Relaxed structures from a DFT study of Ti on Si's site next to a vacancy of N in Si3N4 (P63/m)

They can include metastable forms and reference structures, such as a clean host or a free molecule. Learned potentials proposed many of the starting structures, and made any amorphous part.

A periodic cell (N95Si71Ti, charge +3), relaxed in HSE06:
167
Lattice="0 -13.173 0 11.4082 -6.5865 0 -3.8027 6.5865 11.6245" pbc="T T T"
N 8.571 -15.281 0.725
Si 6.129 -14.374 0.725
Ti 2.571 -14.333 0.726
Si 10.033 -14.298 0.725
N 5.203 -12.977 0.725
N 1.364 -11.166 0.728
N 8.959 -11.217 0.725
Si -0.226 -10.48 0.728
Si 7.387 -10.493 0.723
N -0.014 -8.763 0.73
N 7.61 -8.788 0.721
N 4.819 -8.737 0.728
Si 1.593 -8.129 0.728
Si 9.202 -8.118 0.724
Si 6.24 -7.748 0.727
N 1.477 -6.37 0.726
N 9.03 -6.394 0.726
Si 3.518 -4.734 0.726
N 5.177 -4.706 0.725
N 1.049 -2.238 0.725
N 10.372 -17.558 2.181
Si 7.898 -15.902 2.219
N 6.324 -15.105 2.2
N 10.008 -13.37 2.182
N 2.389 -13.314 2.229
Si 5.162 -11.972 2.218
Si 2.191 -11.578 2.192
Si 9.787 -11.648 2.185
N 3.795 -10.953 2.163
N 6.583 -11.008 2.176
Si 4.018 -9.233 2.183
N 2.423 -8.555 2.185
N 10.039 -8.557 2.176
N 6.207 -6.806 2.186
Si 1.29 -5.474 2.219
Si 9.012 -5.459 2.18
Si 6.056 -5.1 2.211
N 2.776 -4.521 2.197
N -0.024 -4.393 2.18
N 7.622 -4.411 2.162
Si 0.199 -2.681 2.189
N 3.79 -2.19 3.409
N 8.657 -15.361 3.65
Si 5.389 -14.671 3.618
Si 10.045 -14.317 3.645
N 5.19 -12.96 3.628
N 1.359 -11.18 3.645
N 8.97 -11.207 3.637
Si -0.23 -10.487 3.648
Si 7.391 -10.499 3.641
N -0.002 -8.781 3.642
N 4.819 -8.759 3.636
N 7.608 -8.788 3.627
Si 9.199 -8.112 3.637
Si 6.23 -7.753 3.645
N 9.024 -6.385 3.635
N 5.197 -4.599 3.62
Si 3.61 -3.924 3.614
N 1.023 -2.189 3.631
Si 1.588 -8.125 3.65
N 1.375 -6.403 3.652
Si 2.394 -1.146 3.651
Si 5.177 -12.012 5.099
Si 2.205 -11.65 5.09
N 3.796 -10.979 5.08
N 6.578 -10.998 5.085
Si 4.009 -9.261 5.089
N 2.421 -8.564 5.098
N -1.406 -6.789 5.09
N 6.195 -6.79 5.083
Si 1.378 -5.43 5.091
Si 8.987 -5.433 5.088
Si -1.595 -5.064 5.091
Si 6.018 -5.07 5.093
N 0 -4.391 5.084
N 2.79 -4.401 5.057
N 7.604 -4.39 5.074
Si 0.205 -2.678 5.095
Si 7.811 -2.677 5.089
N -1.375 -1.973 5.085
N 6.211 -1.974 5.058
N 2.395 -0.21 5.091
N -1.026 2.184 5.099
N 8.612 -15.341 6.535
N 5.206 -12.971 6.538
N 1.369 -11.207 6.543
N 8.975 -11.205 6.539
Si 7.391 -10.496 6.538
N 4.811 -8.755 6.539
N 7.601 -8.78 6.537
Si 1.588 -8.105 6.549
Si 9.194 -8.107 6.537
Si -1.389 -7.741 6.534
Si 6.221 -7.741 6.538
N 1.418 -6.38 6.538
N 9.021 -6.378 6.538
N 5.175 -4.612 6.532
Si 3.591 -3.913 6.526
N 1.019 -2.181 6.541
N 3.798 -2.196 6.486
Si 5.39 -1.519 6.529
Si 2.415 -1.159 6.543
Si -0.213 -10.499 6.551
N -0.005 -8.781 6.591
Si 5.184 -12.021 7.99
N 3.801 -10.978 7.999
N 6.579 -10.997 7.988
Si 4.011 -9.263 7.983
N 2.408 -8.563 8.018
N -1.405 -6.795 7.987
N 6.194 -6.786 7.985
Si 1.376 -5.423 7.978
Si -1.598 -5.061 7.988
Si 6.011 -5.064 7.985
N -0.005 -4.393 8.001
N 2.778 -4.408 7.98
N 7.604 -4.389 7.991
Si 0.208 -2.676 7.99
Si 7.806 -2.676 7.981
N -1.374 -1.973 7.988
N 6.224 -1.975 7.981
N 2.395 -0.208 7.993
Si -2.427 1.156 7.983
Si 2.216 1.515 7.982
N -1.016 2.189 8.02
Si 7.376 -10.487 9.434
N 4.855 -8.775 9.425
N 7.604 -8.781 9.449
Si -1.409 -7.732 9.426
Si 6.243 -7.73 9.429
N 1.391 -6.373 9.446
N -2.442 -4.593 9.435
N 5.167 -4.619 9.437
Si 3.589 -3.913 9.429
N 1.019 -2.175 9.444
N 3.805 -2.202 9.433
Si -2.214 -1.538 9.431
Si 5.395 -1.525 9.435
Si 2.427 -1.167 9.433
N -2.43 0.185 9.424
N 5.219 0.199 9.443
N -2.783 4.401 9.443
Si 1.586 -8.085 9.457
N 1.393 1.985 9.455
Si -0.193 2.662 9.461
N -0.013 -8.777 9.669
N -1.413 -6.728 10.848
Si 5.209 -12.046 10.897
N 3.819 -10.997 10.913
N 6.569 -10.973 10.901
Si 4.096 -9.316 10.855
N 2.521 -8.519 10.875
N 6.204 -6.783 10.893
Si 1.36 -5.385 10.857
Si 5.984 -5.062 10.89
Si -1.612 -4.991 10.887
N -0.007 -4.367 10.916
N 2.781 -4.421 10.894
N 7.581 -4.393 10.895
Si 7.803 -2.681 10.886
Si 0.215 -2.646 10.897
N -1.378 -1.967 10.897
N 6.234 -1.971 10.895
N 2.404 -0.22 10.891
Si -2.513 1.112 10.857
Si 2.253 1.486 10.864
N -1.027 2.065 10.879

A periodic cell (N95Si71Ti, charge +1), relaxed in HSE06:
167
Lattice="0 -13.173 0 11.4082 -6.5865 0 -3.8027 6.5865 11.6245" pbc="T T T"
N 8.612 -15.332 0.726
Si 5.384 -14.645 0.727
Si 2.497 -14.267 0.724
Si 10.027 -14.324 0.727
N 5.197 -12.94 0.728
N 1.373 -11.201 0.723
N 8.971 -11.2 0.729
Si -0.218 -10.498 0.721
Si 7.392 -10.486 0.73
N -0.006 -8.784 0.726
N 7.617 -8.771 0.725
N 4.825 -8.748 0.727
Si 1.587 -8.115 0.725
Si 9.21 -8.096 0.724
Si 6.232 -7.731 0.726
N 1.398 -6.387 0.726
N 9.002 -6.374 0.722
N 5.194 -4.563 0.725
Ti 3.492 -3.748 0.725
N 1.167 -2.249 0.724
N 10.383 -17.584 2.171
Si 7.809 -15.839 2.174
N 6.204 -15.133 2.168
N 2.417 -13.365 2.181
N 10.002 -13.374 2.18
Si 5.181 -11.994 2.193
Si 9.802 -11.651 2.18
Si 2.215 -11.626 2.176
N 3.804 -10.96 2.179
N 6.586 -10.987 2.183
Si 4.017 -9.242 2.181
N 2.422 -8.557 2.182
N 10.077 -8.536 2.162
N 6.19 -6.78 2.178
Si 1.335 -5.466 2.198
Si 8.979 -5.426 2.174
Si 6.013 -5.058 2.187
N -0.012 -4.392 2.173
N 7.599 -4.378 2.182
Si 0.241 -2.688 2.183
N 2.725 -4.428 2.266
N 3.798 -2.208 3.54
N 8.606 -15.332 3.625
Si 5.39 -14.682 3.632
Si 10.023 -14.326 3.632
N 5.205 -12.962 3.633
N 1.372 -11.208 3.626
N 8.978 -11.2 3.635
Si -0.218 -10.505 3.623
Si 7.396 -10.489 3.636
N -0.011 -8.791 3.634
N 4.824 -8.752 3.636
N 7.617 -8.774 3.618
Si 1.582 -8.122 3.64
Si 9.213 -8.101 3.621
Si 6.231 -7.734 3.633
N 1.385 -6.401 3.65
N 9.011 -6.378 3.622
N 5.173 -4.619 3.643
N 1.028 -2.178 3.635
Si 2.419 -1.153 3.631
Si 3.589 -3.932 3.674
Si 5.185 -12.013 5.09
Si 2.216 -11.654 5.078
N 3.804 -10.975 5.081
N 6.586 -10.992 5.085
Si 4.014 -9.257 5.088
N 2.422 -8.565 5.091
N -1.409 -6.793 5.085
N 6.2 -6.792 5.089
Si 1.375 -5.438 5.096
Si 8.981 -5.434 5.078
Si -1.593 -5.067 5.086
Si 6.016 -5.07 5.096
N 0 -4.391 5.083
N 2.782 -4.416 5.116
N 7.603 -4.388 5.083
Si 0.211 -2.676 5.089
Si 7.809 -2.673 5.08
N -1.37 -1.968 5.077
N 6.217 -1.972 5.079
N 2.406 -0.21 5.078
N -1.023 2.173 5.072
N 8.618 -15.345 6.531
N 5.211 -12.967 6.538
N 1.375 -11.209 6.527
N 8.98 -11.207 6.539
Si -0.21 -10.505 6.516
Si 7.394 -10.499 6.539
N 4.815 -8.756 6.544
N 7.604 -8.784 6.535
Si 1.588 -8.109 6.542
Si 9.196 -8.109 6.531
Si -1.384 -7.743 6.535
Si 6.224 -7.742 6.542
N 1.408 -6.384 6.548
N 9.01 -6.385 6.528
N 5.18 -4.616 6.547
N 1.019 -2.173 6.538
N 3.804 -2.198 6.522
Si 5.393 -1.517 6.54
Si 2.423 -1.157 6.536
N -0.004 -8.787 6.556
Si 3.595 -3.915 6.558
Si 5.181 -12.017 7.991
N 3.801 -10.975 7.991
N 6.583 -10.999 7.99
Si 4.007 -9.259 7.995
N 2.413 -8.562 8.001
N -1.4 -6.796 7.993
N 6.196 -6.792 7.995
Si 1.381 -5.427 7.994
Si -1.589 -5.066 7.99
Si 6.014 -5.068 7.998
N 0.001 -4.389 7.994
N 2.783 -4.406 8.006
N 7.606 -4.391 7.995
Si 0.212 -2.671 7.992
Si 7.815 -2.676 7.984
N -1.377 -1.976 7.985
N 6.234 -1.966 7.992
N 2.401 -0.206 7.987
Si -2.429 1.147 7.979
Si 2.214 1.517 7.98
N -1.022 2.169 7.96
Si 7.387 -10.504 9.442
N 7.595 -8.791 9.445
Si 1.586 -8.097 9.448
Si -1.384 -7.739 9.441
Si 6.221 -7.74 9.446
N 1.402 -6.376 9.45
N -2.432 -4.621 9.443
N 5.176 -4.612 9.449
N 1.023 -2.166 9.443
Si -2.221 -1.536 9.435
Si 2.429 -1.148 9.444
N -2.419 0.186 9.426
N 5.21 0.209 9.446
N 1.37 1.966 9.432
Si -0.215 2.654 9.401
N -2.776 4.409 9.437
N -0.006 -8.795 9.535
N 4.803 -8.745 9.452
Si 3.595 -3.902 9.452
N 3.815 -2.187 9.454
Si 5.411 -1.513 9.451
N -1.078 2.158 10.809
Si 5.176 -12.012 10.895
N 3.796 -10.964 10.892
N 6.581 -10.998 10.896
Si 4.006 -9.253 10.903
N 2.4 -8.547 10.912
N -1.386 -6.778 10.891
N 6.2 -6.788 10.899
Si 1.378 -5.408 10.889
Si 6 -5.065 10.902
Si -1.588 -5.039 10.893
N 0.001 -4.373 10.897
N 2.783 -4.401 10.902
N 7.594 -4.392 10.905
Si 0.214 -2.655 10.897
N -1.38 -1.97 10.894
N 6.274 -1.949 10.909
N 2.388 -0.194 10.899
Si -2.468 1.12 10.878
Si 2.21 1.528 10.888
Si -3.562 3.898 10.89

A periodic cell (N95Si71Ti, net moment 1 μB), relaxed in HSE06:
167
Lattice="0 -13.173 0 11.4082 -6.5865 0 -3.8027 6.5865 11.6245" pbc="T T T"
N 8.619 -15.346 0.726
Si 5.343 -14.709 0.727
Si 2.472 -14.286 0.724
Si 10.023 -14.328 0.727
N 5.192 -12.968 0.728
N 1.373 -11.194 0.723
N 8.967 -11.205 0.729
Si -0.216 -10.494 0.721
Si 7.388 -10.491 0.73
N -0.002 -8.778 0.726
N 4.822 -8.752 0.726
N 7.607 -8.776 0.726
Si 1.59 -8.097 0.726
Si 9.2 -8.101 0.724
Si 6.226 -7.727 0.726
N 1.41 -6.373 0.726
N 9.008 -6.377 0.723
N 5.205 -4.578 0.726
Ti 3.47 -3.581 0.726
N 1.09 -2.221 0.725
N 10.388 -17.586 2.171
Si 7.809 -15.847 2.175
N 6.221 -15.129 2.175
N 2.398 -13.362 2.181
N 9.994 -13.379 2.18
Si 5.178 -12.013 2.181
Si 9.803 -11.655 2.179
Si 2.212 -11.631 2.175
N 3.803 -10.966 2.177
N 6.581 -10.995 2.182
Si 4.014 -9.248 2.18
N 2.423 -8.555 2.181
N 10.052 -8.547 2.17
N 6.197 -6.785 2.181
Si 1.366 -5.436 2.196
Si 8.977 -5.427 2.176
Si 5.998 -5.052 2.162
N -0.018 -4.395 2.177
N 7.604 -4.385 2.194
Si 0.222 -2.689 2.183
N 2.712 -4.384 2.288
N 3.8 -2.201 3.543
N 8.613 -15.339 3.629
Si 5.395 -14.686 3.626
Si 10.023 -14.328 3.632
N 5.206 -12.964 3.633
N 1.374 -11.202 3.628
N 8.974 -11.204 3.635
Si -0.216 -10.502 3.621
Si 7.392 -10.494 3.634
N -0.008 -8.788 3.634
N 4.822 -8.755 3.635
N 7.609 -8.779 3.627
Si 1.584 -8.112 3.637
Si 9.203 -8.105 3.625
Si 6.228 -7.734 3.63
N 1.388 -6.394 3.647
N 9.015 -6.381 3.627
N 5.176 -4.619 3.643
N 1.012 -2.165 3.635
Si 2.415 -1.154 3.624
Si 3.587 -3.933 3.668
Si 5.183 -12.015 5.086
Si 2.216 -11.654 5.078
N 3.804 -10.975 5.08
N 6.585 -10.995 5.086
Si 4.013 -9.258 5.086
N 2.423 -8.561 5.089
N -1.409 -6.793 5.086
N 6.2 -6.793 5.089
Si 1.38 -5.433 5.092
Si 8.983 -5.433 5.079
Si -1.592 -5.067 5.084
Si 6.015 -5.068 5.089
N 0 -4.389 5.085
N 2.785 -4.412 5.123
N 7.605 -4.39 5.09
Si 0.208 -2.673 5.087
Si 7.811 -2.674 5.081
N -1.377 -1.972 5.082
N 6.221 -1.971 5.081
N 2.404 -0.21 5.077
N -1.021 2.173 5.07
N 8.617 -15.343 6.534
N 5.211 -12.967 6.537
N 1.378 -11.209 6.527
N 8.979 -11.208 6.539
Si -0.207 -10.504 6.515
Si 7.394 -10.5 6.539
N 4.815 -8.757 6.542
N 7.603 -8.784 6.539
Si 1.589 -8.106 6.542
Si 9.194 -8.108 6.535
Si -1.384 -7.743 6.537
Si 6.223 -7.741 6.541
N 1.407 -6.382 6.546
N 9.011 -6.384 6.531
N 5.182 -4.616 6.548
N 1.015 -2.17 6.538
N 3.803 -2.197 6.522
Si 5.392 -1.519 6.537
Si 2.422 -1.156 6.535
N -0.002 -8.785 6.552
Si 3.597 -3.916 6.559
Si 5.18 -12.019 7.991
N 3.802 -10.976 7.984
N 6.584 -11 7.99
Si 4.008 -9.261 7.994
N 2.417 -8.559 7.998
N -1.402 -6.796 7.994
N 6.195 -6.792 7.994
Si 1.38 -5.428 7.995
Si -1.59 -5.067 7.99
Si 6.016 -5.067 7.998
N 0 -4.388 7.992
N 2.782 -4.408 8.006
N 7.608 -4.389 7.996
Si 0.21 -2.671 7.992
Si 7.814 -2.674 7.987
N -1.379 -1.974 7.988
N 6.228 -1.97 7.989
N 2.401 -0.207 7.986
Si -2.422 1.152 7.984
Si 2.212 1.518 7.987
N -1.018 2.174 7.952
Si 7.388 -10.501 9.443
N 4.81 -8.753 9.447
N 7.597 -8.788 9.445
Si -1.388 -7.74 9.448
Si 6.22 -7.741 9.447
N 1.402 -6.377 9.447
N -2.43 -4.615 9.441
N 5.173 -4.617 9.449
N 1.02 -2.168 9.443
N 3.808 -2.193 9.448
Si -2.22 -1.526 9.44
Si 5.401 -1.517 9.447
Si 2.426 -1.148 9.446
N -2.414 0.192 9.43
N 5.213 0.206 9.443
N 1.373 1.966 9.432
Si -0.216 2.654 9.407
N -2.791 4.422 9.438
N -0.003 -8.788 9.531
Si 1.592 -8.099 9.451
Si 3.591 -3.908 9.454
N -1.09 2.203 10.788
Si 5.174 -12.014 10.894
N 3.801 -10.971 10.881
N 6.585 -11 10.895
Si 4.006 -9.261 10.901
N 2.417 -8.543 10.903
N -1.406 -6.775 10.892
N 6.191 -6.792 10.9
Si 1.375 -5.426 10.899
Si 6.002 -5.069 10.903
Si -1.591 -5.044 10.894
N 0 -4.379 10.897
N 2.779 -4.408 10.904
N 7.589 -4.395 10.902
Si 0.211 -2.661 10.898
Si 7.828 -2.69 10.891
N -1.38 -1.968 10.895
N 6.25 -1.96 10.903
N 2.395 -0.198 10.895
Si -2.436 1.15 10.881
Si 2.195 1.534 10.914

A periodic cell (N95Si71Ti, charge -1), relaxed in HSE06:
167
Lattice="0 -13.173 0 11.4082 -6.5865 0 -3.8027 6.5865 11.6245" pbc="T T T"
N 8.625 -15.354 0.725
Si 5.394 -14.697 0.721
Si 10.025 -14.331 0.725
N 5.22 -12.968 0.72
N 1.377 -11.199 0.698
N 8.973 -11.214 0.727
Si -0.211 -10.499 0.714
Si 7.393 -10.501 0.733
N 0.001 -8.782 0.723
Si 1.595 -8.108 0.729
Si 9.199 -8.109 0.726
N 1.401 -6.384 0.731
N 9.026 -6.383 0.724
Si 3.585 -3.913 0.737
N 1.014 -2.179 0.712
N 3.802 -2.196 0.711
Si 2.42 -1.16 0.688
N 4.826 -8.778 0.751
N 7.615 -8.794 0.763
Si 6.23 -7.76 0.792
N 5.168 -4.611 0.785
N 2.393 -13.385 2.124
Si 2.206 -11.662 2.148
N 10.381 -17.579 2.162
Si 7.815 -15.853 2.177
N 6.235 -15.141 2.173
N 9.995 -13.382 2.177
Si 5.183 -12.025 2.177
Si 9.814 -11.658 2.175
N 3.799 -10.989 2.174
N 6.586 -11.004 2.185
Si 4.01 -9.273 2.192
N 2.43 -8.555 2.185
N 10.035 -8.559 2.179
N 6.199 -6.801 2.237
Si 1.378 -5.435 2.185
Si 8.984 -5.434 2.175
Si 6.009 -5.076 2.214
N -0.005 -4.398 2.17
N 2.774 -4.412 2.19
N 7.602 -4.396 2.193
Si 0.209 -2.682 2.168
N 8.621 -15.346 3.63
Si 5.397 -14.697 3.627
Si 10.026 -14.328 3.631
N 5.223 -12.971 3.63
N 1.364 -11.195 3.576
N 8.984 -11.203 3.629
Si -0.218 -10.496 3.617
Si 7.395 -10.502 3.636
N -0.002 -8.779 3.626
N 4.82 -8.775 3.648
Si 1.591 -8.109 3.638
Si 9.2 -8.109 3.634
N 1.412 -6.381 3.641
N 9.013 -6.384 3.629
Si 3.59 -3.915 3.637
N 1.024 -2.19 3.609
N 3.813 -2.208 3.597
Si 2.429 -1.173 3.567
N 7.607 -8.787 3.654
Si 6.221 -7.75 3.671
N 5.169 -4.626 3.659
Si 2.188 -11.679 5.031
N 2.412 -0.21 4.952
Si 5.176 -12.017 5.083
N 3.791 -10.986 5.072
N 6.59 -11 5.089
Si 4.008 -9.277 5.096
N 2.429 -8.557 5.089
N -1.403 -6.787 5.08
N 6.187 -6.793 5.116
Si 1.39 -5.426 5.093
Si 8.976 -5.426 5.078
Si -1.573 -5.058 5.077
Si 5.999 -5.065 5.11
N 0.014 -4.379 5.085
N 2.782 -4.395 5.094
N 7.591 -4.393 5.092
Si 0.234 -2.654 5.088
Si 7.816 -2.679 5.083
N -1.366 -1.965 5.083
N 6.231 -1.975 5.08
N -1.061 2.208 5.058
N 1.306 -11.283 6.426
N 8.623 -15.341 6.534
N 5.243 -12.966 6.538
N 9.005 -11.189 6.526
Si -0.206 -10.516 6.516
Si 7.419 -10.492 6.529
N 0.002 -8.786 6.534
N 4.824 -8.776 6.547
N 7.614 -8.774 6.545
Si 1.594 -8.115 6.545
Si 9.209 -8.097 6.539
Si -1.373 -7.742 6.531
N 1.42 -6.38 6.545
N 9.017 -6.373 6.535
Si 3.578 -3.858 6.544
N 1.031 -2.123 6.534
N 3.795 -2.148 6.524
Si 5.393 -1.521 6.534
Si 2.427 -1.007 6.522
Si 6.22 -7.746 6.558
N 5.161 -4.597 6.554
Si 5.261 -12.018 7.989
N 3.887 -11.006 7.995
N 6.654 -11.009 7.987
Si 4.015 -9.297 7.997
N 2.436 -8.572 7.992
N -1.4 -6.782 7.979
N 6.186 -6.787 8.004
Si 1.393 -5.418 7.993
Si 6.001 -5.056 8.001
Si -1.569 -5.05 7.981
N 0.02 -4.366 7.988
N 2.779 -4.375 7.997
N 7.6 -4.39 7.992
Si 7.816 -2.674 7.985
Si 0.244 -2.637 7.992
N -1.364 -1.957 7.993
N 6.231 -1.971 7.989
Si -2.418 1.164 7.992
Ti 2.266 1.168 7.992
N -1.016 2.179 7.99
Si 7.419 -10.49 9.445
N 0.002 -8.788 9.437
N 4.825 -8.773 9.448
N 7.614 -8.773 9.449
Si 1.594 -8.116 9.439
Si -1.373 -7.744 9.425
Si 6.221 -7.745 9.45
N 1.422 -6.381 9.44
N -2.404 -4.601 9.435
N 5.161 -4.598 9.449
Si 3.578 -3.858 9.45
Si -2.199 -1.51 9.447
Si 5.392 -1.521 9.444
N -2.393 0.213 9.448
N 5.243 0.207 9.441
N -2.786 4.416 9.436
N 1.031 -2.123 9.451
N 3.794 -2.148 9.459
Si 2.427 -1.007 9.462
Si -0.205 2.656 9.464
N 1.308 1.891 9.559
Si 5.177 -12.016 10.896
N 3.793 -10.984 10.918
N 6.589 -10.996 10.884
Si 4.01 -9.274 10.898
N 2.43 -8.557 10.895
N -1.403 -6.788 10.87
N 6.187 -6.792 10.899
Si 1.39 -5.428 10.893
Si -1.574 -5.059 10.881
Si 5.998 -5.065 10.894
N 0.015 -4.38 10.89
N 2.784 -4.396 10.9
N 7.589 -4.394 10.892
Si 0.234 -2.655 10.896
Si 7.814 -2.68 10.887
N -1.365 -1.963 10.903
N 6.229 -1.976 10.897
Si -2.433 1.16 10.905
N -1.06 2.203 10.92
N 2.412 -0.21 11.032
Si 2.19 1.495 10.954

A periodic cell (N95Si71Ti, charge -2, net moment 1 μB), relaxed in HSE06:
167
Lattice="0 -13.173 0 11.4082 -6.5865 0 -3.8027 6.5865 11.6245" pbc="T T T"
N 8.662 -15.386 0.727
Si 5.355 -14.783 0.726
Si 10.029 -14.333 0.729
N 5.225 -12.974 0.726
N 1.383 -11.165 0.723
N 8.944 -11.223 0.73
Si -0.208 -10.49 0.723
Si 7.373 -10.494 0.729
N 0.007 -8.775 0.727
N 4.817 -8.751 0.724
N 7.59 -8.78 0.726
Si 1.592 -8.078 0.726
Si 9.186 -8.113 0.725
Si 6.218 -7.72 0.723
N 1.382 -6.368 0.726
N 9.021 -6.385 0.724
N 5.252 -4.575 0.724
Ti 3.505 -3.347 0.725
N 0.907 -2.147 0.727
Si 2.431 -1.184 0.725
Si 6.004 -5.04 2.144
N 10.404 -17.596 2.174
Si 7.843 -15.853 2.188
N 6.32 -15.077 2.204
N 9.977 -13.389 2.186
N 2.349 -13.343 2.179
Si 5.176 -12.03 2.165
Si 9.792 -11.664 2.18
Si 2.207 -11.637 2.174
N 3.803 -10.969 2.178
N 6.571 -10.987 2.187
Si 4.011 -9.255 2.176
N 9.994 -8.575 2.19
N 2.429 -8.543 2.181
N 6.205 -6.786 2.183
Si 1.378 -5.411 2.194
Si 8.988 -5.433 2.18
N -0.044 -4.404 2.185
N 7.629 -4.392 2.214
Si 0.181 -2.691 2.176
N 2.688 -4.388 2.301
N 3.819 -2.204 3.54
Si 5.418 -14.692 3.609
Si 10.036 -14.33 3.642
N 5.205 -12.965 3.633
N 1.382 -11.18 3.635
N 8.96 -11.216 3.641
Si -0.209 -10.499 3.626
Si 7.382 -10.498 3.636
N 0.003 -8.787 3.635
N 4.816 -8.755 3.632
N 7.591 -8.783 3.649
Si 1.589 -8.102 3.635
Si 9.182 -8.111 3.637
Si 6.218 -7.731 3.627
N 1.366 -6.396 3.649
N 9.02 -6.386 3.636
N 5.187 -4.614 3.64
Si 3.578 -3.943 3.629
N 0.994 -2.158 3.628
Si 2.419 -1.161 3.585
N 8.657 -15.37 3.653
Si 5.179 -12.022 5.08
Si 2.216 -11.663 5.074
N 3.804 -10.977 5.081
N 6.581 -10.998 5.093
Si 4.011 -9.261 5.083
N 2.429 -8.553 5.09
N -1.407 -6.794 5.098
N 6.197 -6.791 5.089
Si 1.385 -5.428 5.083
Si 8.987 -5.432 5.085
Si -1.591 -5.069 5.086
Si 6.014 -5.062 5.081
N -0.002 -4.387 5.088
N 2.792 -4.416 5.119
N 7.61 -4.391 5.102
Si 0.208 -2.67 5.077
Si 7.823 -2.677 5.089
N -1.387 -1.979 5.09
N 6.237 -1.966 5.083
N 2.402 -0.218 5.064
N -1.013 2.169 5.075
N 8.623 -15.344 6.546
N 5.212 -12.97 6.535
N 1.385 -11.21 6.526
N 8.979 -11.213 6.542
Si -0.2 -10.507 6.524
Si 7.395 -10.503 6.541
N 4.822 -8.762 6.534
N 7.603 -8.786 6.545
Si 1.595 -8.102 6.544
Si 9.194 -8.105 6.541
Si 6.224 -7.74 6.538
N 1.404 -6.379 6.543
N 9.012 -6.382 6.536
N 5.185 -4.615 6.546
Si 3.597 -3.918 6.549
N 1.013 -2.169 6.534
N 3.803 -2.198 6.517
Si 5.395 -1.523 6.529
Si 2.422 -1.156 6.522
N 0.005 -8.786 6.551
Si -1.378 -7.744 6.554
Si 5.182 -12.022 7.988
N 3.806 -10.98 7.973
N 6.589 -11.006 7.99
Si 4.018 -9.265 7.99
N 2.435 -8.55 7.992
N -1.401 -6.803 8.01
N 6.195 -6.791 7.989
Si 1.377 -5.433 7.996
Si -1.589 -5.076 7.997
Si 6.018 -5.064 7.998
N -0.002 -4.389 7.987
N 2.778 -4.409 7.997
N 7.608 -4.387 7.996
Si 0.209 -2.673 7.988
Si 7.815 -2.67 8
N -1.376 -1.97 7.989
N 6.221 -1.978 7.984
N 2.398 -0.208 7.977
Si -2.415 1.158 7.995
Si 2.211 1.52 7.992
N -1.007 2.17 7.954
Si 7.394 -10.499 9.443
N 4.854 -8.785 9.425
N 7.607 -8.787 9.445
Si 6.231 -7.743 9.442
N 1.401 -6.376 9.444
N -2.424 -4.594 9.435
N 5.16 -4.627 9.443
Si 3.58 -3.911 9.449
N 1.012 -2.168 9.439
N 3.79 -2.197 9.426
Si -2.215 -1.517 9.444
Si 5.38 -1.526 9.436
Si 2.416 -1.145 9.441
N -2.435 0.19 9.428
N 5.218 0.2 9.437
N 1.385 1.97 9.432
Si -0.223 2.644 9.444
N -2.808 4.429 9.45
N 0.017 -8.79 9.532
Si 1.616 -8.103 9.466
Si -1.383 -7.747 9.49
N -1.113 2.198 10.772
Si 5.185 -12.02 10.893
N 3.826 -10.978 10.861
N 6.601 -11.01 10.895
Si 4.04 -9.267 10.891
N 2.517 -8.49 10.872
N -1.454 -6.755 10.895
N 6.174 -6.802 10.897
Si 1.373 -5.443 10.912
Si -1.596 -5.05 10.897
Si 5.99 -5.076 10.904
N -0.001 -4.381 10.893
N 2.768 -4.4 10.897
N 7.563 -4.404 10.896
Si 0.208 -2.668 10.897
Si 7.788 -2.691 10.901
N -1.374 -1.957 10.896
N 6.192 -1.988 10.885
N 2.403 -0.201 10.887
Si -2.423 1.175 10.884
Si 2.201 1.546 10.928
